| formula | symmetry | theory | remark | result |
|---|---|---|---|---|
| tetragonal Ta$_{4}$RhAu$_{3}$ intermetallic | I4/mmm | PET-OMat-S (machine-learned potential) | - | polycrystalline transverse sound velocity 2.193 km/s; Debye temperature (elastic) 283.8 K |
| trigonal gallium aluminum phosphide Ga$_{5}$AlP$_{6}$ | P3m1 | SG4 | doubtful: it includes the strain energy of another functional's geometry | formation energy per atom -0.4 eV atom⁻¹ |